Simulation summary

Formula & Symmetry & Method & Result \\
\hline
V3AlBi & I4/mmm & r2SCAN+rVV10 & crystal density 7.51 g/cm3; E_compound − E_competing phases 173 meV per atom; cohesive energy per atom 4.26 eV per atom; density of states at the Fermi energy 0.68 per eV per atom \\
orthorhombic ZnCrTiSe3S & Pmm2 & r2SCAN+rVV10 & crystal density 5.10 g/cm3; E_compound − E_competing phases 21 meV per atom; cohesive energy per atom 4.17 eV per atom \\